Simulation summary

LAK on r2SCAN geometries gives an O atom (bonded to 2 In and 1 Zn; 3.87 Å from the defect) at an O vacancy (charge 0; the missing O was bonded to 2 Ga and 1 Zn; nearest metals Ga at 1.6 Å, Zn at 1.6 Å, Ga at 1.7 Å, Zn at 3.1 Å and In at 3.3 Å) in InGaZnO4 in the amorphous phase (remark: such values missed their lab check; a learned potential made the glass) a quadrupole coupling C_Q of ¹⁷O of 3.56 MHz. HSE06 on r2SCAN geometries predicts that an O atom (neighbours Ga at 1.87 Å (which has 4 O), Zn at 1.97 Å (4 O), Zn at 2.02 Å (4 O), Zn at 2.05 Å (4 O); 3.07 Å from the defect) at an O vacancy holding one H (charge +1; as H on metal; the missing O was bonded to 4 Zn; nearest metals Zn at 1.8 Å, Zn at 2.0 Å, Zn at 2.5 Å, Zn at 3.0 Å and Ga at 3.0 Å) in amorphous gallium zinc oxide with an atomic Ga:Zn ratio of 1:2 (remark: such values missed their lab check; a learned potential made the glass) has a quadrupole coupling C_Q of ¹⁷O of 2.06 MHz and a field-gradient asymmetry η of 0.25. r²SCAN predicts that an O atom (bonded to 2 In, 1 Ga and 1 Zn; 3.03 Å from the defect) at an O vacancy holding two H (charge 0; as two H on metals; the missing O was bonded to 1 In, 1 Ga and 2 Zn; nearest metals In at 1.9 Å, Zn at 2.4 Å, Zn at 2.4 Å, Ga at 2.7 Å and Zn at 3.4 Å) in amorphous In-Ga-Zn oxide (In:Ga:Zn = 1:1:2) (remark: such values missed their lab check; a learned potential made the glass; includes a lasting rearrangement of the glass) has a quadrupole coupling C_Q of ¹⁷O of -3.84 MHz and a field-gradient asymmetry η of 0.43. HSE06 on r2SCAN geometries gives an O atom (bonded to 1 In, 1 Ga and 2 Zn; 2.67 Å from the defect) at an O vacancy (charge +2; the missing O was bonded to 2 In and 1 Ga; nearest metals In at 2.2 Å, Ga at 2.7 Å, Zn at 2.7 Å, In at 2.7 Å and Zn at 3.0 Å) in amorphous In-Ga-Zn oxide (In:Ga:Zn = 2:1:1) (remark: such values missed their lab check; a learned potential made the glass) a quadrupole coupling C_Q of ¹⁷O of -1.78 MHz. HSE06 on r2SCAN geometries predicts that an O atom (bonded to 3 In and 1 Zn at 2.01 to 2.44 Å) in amorphous In-Ga-Zn oxide (In:Ga:Zn = 4:1:1) (defect-free, quenched sample 4) (remark: such values missed their lab check; a learned potential made the glass) has a quadrupole coupling C_Q of ¹⁷O of 4.06 MHz. r²SCAN gives an O atom (bonded to 1 In, 1 Ga and 2 Zn; 3.52 Å from the defect) at an O vacancy (charge +2; the missing O was bonded to 3 In and 1 Ga; nearest metals In at 2.0 Å, In at 2.4 Å, In at 2.7 Å, Ga at 2.9 Å and In at 3.2 Å) in amorphous phase of In-Ga-Zn-O with 4:2:3 cation stoichiometry (remark: such values missed their lab check; a learned potential made the glass) a quadrupole coupling C_Q of ¹⁷O of -2.82 MHz and a field-gradient asymmetry η of 0.52. r²SCAN gives an O atom (bonded to 2 In and 2 Ga at 1.87 to 2.54 Å) in amorphous In-Ga oxide (In:Ga = 1:1) (defect-free, quenched sample 1) (remark: such values missed their lab check; a learned potential made the glass) a quadrupole coupling C_Q of ¹⁷O of 3.81 MHz and a field-gradient asymmetry η of 0.61. HSE06 on r2SCAN geometries gives an O atom (bonded to 2 In and 1 Ga at 1.86 to 2.15 Å) in amorphous In-Ga-Zn oxide (In:Ga:Zn = 1:4:1) (defect-free, quenched sample 1) (remark: such values missed their lab check; a learned potential made the glass) a quadrupole coupling C_Q of ¹⁷O of 5.29 MHz. HSE06 on r2SCAN geometries predicts that an O atom (bonded to 3 In and 1 Zn; 2.89 Å from the defect) at interstitial H (charge -1; as a hydroxyl; nearest metals Zn at 2.5 Å, Zn at 2.5 Å, Zn at 2.6 Å, In at 2.7 Å and In at 2.7 Å) in amorphous phase of In-Ga-Zn-O with 2:1:3 cation stoichiometry (remark: such values missed their lab check; a learned potential made the glass; metals trap two of the electrons, and in HSE06 such forms are almost never as stable as charge +1; includes a lasting rearrangement of the glass) has a quadrupole coupling C_Q of ¹⁷O of 3.66 MHz. r²SCAN predicts that an O atom (bonded to 1 Ga and 2 Zn at 1.83 to 2.00 Å) in amorphous In-Ga-Zn oxide (In:Ga:Zn = 1:2:1) (defect-free, quenched sample 4) (remark: such values missed their lab check; a learned potential made the glass) has a quadrupole coupling C_Q of ¹⁷O of 4.03 MHz and a field-gradient asymmetry η of 0.79. LAK on r2SCAN geometries predicts that an O atom (bonded to 3 In and 1 Zn; 2.81 Å from the defect) at an O vacancy (charge +2; the missing O was bonded to 4 In; nearest metals In at 2.3 Å, In at 2.4 Å, In at 2.5 Å, In at 2.6 Å and In at 3.6 Å) in amorphous In-Ga-Zn oxide (In:Ga:Zn = 3:1:1) (remark: such values missed their lab check; a learned potential made the glass) has a quadrupole coupling C_Q of ¹⁷O of 4.25 MHz. LAK on r2SCAN geometries gives an O atom (bonded to 1 Ga and 2 Zn at 1.83 to 1.97 Å) in amorphous phase of In-Ga-Zn-O with 1:3:6 cation stoichiometry (pristine structure from quench run 1) (remark: such values missed their lab check; a learned potential made the glass) a quadrupole coupling C_Q of ¹⁷O of 4.75 MHz. r²SCAN predicts that an O atom (bonded to 4 In; 3.15 Å from the defect) at an O vacancy (charge +2; the missing O was bonded to 3 In; nearest metals In at 2.1 Å, In at 2.5 Å, In at 3.3 Å, In at 3.4 Å and In at 3.5 Å) in In2O3 in the amorphous phase (remark: such values missed their lab check; a learned potential made the glass; includes a lasting rearrangement of the glass) has a quadrupole coupling C_Q of ¹⁷O of 3.00 MHz and a field-gradient asymmetry η of 0.58. HSE06 on r2SCAN geometries predicts that an O atom (bonded to 3 In and 1 Zn; 3.14 Å from the defect) at an O vacancy holding two H (charge +2; as one H on metal and a hydroxyl; the missing O was bonded to 2 In and 2 Zn; nearest metals Zn at 1.9 Å, In at 2.0 Å, In at 2.3 Å, Zn at 3.0 Å and Zn at 3.5 Å) in amorphous indium zinc oxide with an atomic In:Zn ratio of 1:2 (remark: such values missed their lab check; a learned potential made the glass) has a quadrupole coupling C_Q of ¹⁷O of 2.14 MHz. r²SCAN predicts that an O atom (bonded to 3 In; 2.96 Å from the defect) at an O vacancy holding one H (charge -1; as H on metal; the missing O was bonded to 3 In; nearest metals In at 2.1 Å, In at 2.2 Å, In at 2.4 Å, Ga at 2.9 Å and In at 3.5 Å) in amorphous phase of In-Ga-Zn-O with 10:1:1 cation stoichiometry (remark: such values missed their lab check; a learned potential made the glass; it may ionize in a larger cell; metals trap two of the electrons, and in HSE06 such forms are almost never as stable as charge +1; includes a lasting rearrangement of the glass) has a quadrupole coupling C_Q of ¹⁷O of 5.64 MHz and a field-gradient asymmetry η of 0.35. HSE06 on r2SCAN geometries predicts that an O atom (bonded to 2 In and 2 Zn; to 1 In and 2 Zn without the defect; 2.96 Å from the defect) at an O vacancy holding two H (charge 0; as two H on metals; the missing O was bonded to 2 In and 1 Ga; nearest metals Ga at 1.8 Å, In at 2.1 Å, Zn at 3.0 Å, In at 3.2 Å and Zn at 3.4 Å) in amorphous phase of In-Ga-Zn-O with 5:1:6 cation stoichiometry (remark: such values missed their lab check; a learned potential made the glass; includes a lasting rearrangement of the glass) has a quadrupole coupling C_Q of ¹⁷O of -2.91 MHz. LAK on r2SCAN geometries predicts that an O atom (bonded to 1 In and 3 Zn; 3.86 Å from the defect) at interstitial H (charge +1; as a hydroxyl; nearest metals Zn at 2.5 Å, Zn at 2.5 Å, Zn at 2.6 Å, Zn at 2.6 Å and Zn at 2.6 Å) in amorphous indium zinc oxide with an atomic In:Zn ratio of 1:3 (remark: such values missed their lab check; a learned potential made the glass; includes a lasting rearrangement of the glass) has a quadrupole coupling C_Q of ¹⁷O of -2.38 MHz. r²SCAN predicts that an O atom (bonded to 2 In and 1 Ga at 1.85 to 2.25 Å) in amorphous indium gallium oxide with an atomic In:Ga ratio of 2:1 (pristine structure from quench run 1) (remark: such values missed their lab check; a learned potential made the glass) has a quadrupole coupling C_Q of ¹⁷O of -2.45 MHz and a field-gradient asymmetry η of 0.66. HSE06 on r2SCAN geometries gives an O atom (bonded to 1 In, 2 Ga and 1 Zn at 1.92 to 2.43 Å) in amorphous In-Ga-Zn oxide (In:Ga:Zn = 2:3:1) (defect-free, quenched sample 1) (remark: such values missed their lab check; a learned potential made the glass) a quadrupole coupling C_Q of ¹⁷O of 3.72 MHz. HSE06 on r2SCAN geometries predicts that an O atom (bonded to 3 Ga; 2.95 Å from the defect) at an O vacancy (charge +2; the missing O was bonded to 1 Ga and 2 Zn; nearest metals Ga at 2.3 Å, Zn at 2.9 Å, Ga at 2.9 Å, Zn at 2.9 Å and Ga at 3.3 Å) in amorphous gallium zinc oxide with an atomic Ga:Zn ratio of 5:1 (remark: such values missed their lab check; a learned potential made the glass) has a quadrupole coupling C_Q of ¹⁷O of 5.65 MHz. r²SCAN gives an O atom (bonded to 1 In and 3 Zn; 3.04 Å from the defect) at an O vacancy holding one H (charge -1; as H on metal; the missing O was bonded to 1 In and 3 Zn; nearest metals Zn at 1.8 Å, Zn at 2.2 Å, In at 2.3 Å, Zn at 2.5 Å and Zn at 3.1 Å) in amorphous indium zinc oxide with an atomic In:Zn ratio of 1:5 (remark: such values missed their lab check; a learned potential made the glass; it may ionize in a larger cell; metals trap two of the electrons, and in HSE06 such forms are almost never as stable as charge +1) a quadrupole coupling C_Q of ¹⁷O of -2.63 MHz and a field-gradient asymmetry η of 0.66. r²SCAN predicts that an O atom (bonded to 3 Ga; 2.81 Å from the defect) (the higher in coupling of 2 such) at interstitial H (charge +1; as a hydroxyl; nearest metals Ga at 2.5 Å, Ga at 2.5 Å, Ga at 2.7 Å, Ga at 2.8 Å and Ga at 3.1 Å) in amorphous indium gallium oxide with an atomic In:Ga ratio of 1:5 (remark: such values missed their lab check; a learned potential made the glass) has a quadrupole coupling C_Q of ¹⁷O of 5.92 MHz and a field-gradient asymmetry η of 0.80. LAK on r2SCAN geometries predicts that an O atom (bonded to 4 In at 2.16 to 2.22 Å) in amorphous indium zinc oxide with an atomic In:Zn ratio of 1:1 (pristine structure from quench run 1) (remark: such values missed their lab check; a learned potential made the glass) has a quadrupole coupling C_Q of ¹⁷O of -0.85 MHz. r²SCAN predicts that an O atom (bonded to 2 In and 2 Zn; 3.32 Å from the defect) at an O vacancy (charge +2; the missing O was bonded to 2 In and 1 Zn; nearest metals Zn at 2.0 Å, In at 2.4 Å, In at 2.5 Å, In at 3.4 Å and In at 3.5 Å) in amorphous In-Ga-Zn oxide (In:Ga:Zn = 5:1:3) (remark: such values missed their lab check; a learned potential made the glass) has a quadrupole coupling C_Q of ¹⁷O of -2.33 MHz and a field-gradient asymmetry η of 0.62. r²SCAN gives an O atom (bonded to 1 In, 1 Ga and 1 Zn; 2.55 Å from the defect) at an O vacancy holding two H (charge +2; as one H on metal and a hydroxyl; the missing O was bonded to 2 Ga and 1 Zn; nearest metals Ga at 1.8 Å, Zn at 1.9 Å, Ga at 2.0 Å, Ga at 3.2 Å and Ga at 3.4 Å) in amorphous In-Ga-Zn oxide (In:Ga:Zn = 1:1:4) (remark: such values missed their lab check; a learned potential made the glass) a quadrupole coupling C_Q of ¹⁷O of -4.41 MHz and a field-gradient asymmetry η of 0.50.